Calculated properties

When C49 ZrSi<sub>2</sub> (uniaxially strained by -3% along [100]) is calculated with LAK, the DOS within ~0.2 eV of E<sub>F</sub> is 0.210 states/eV per atom.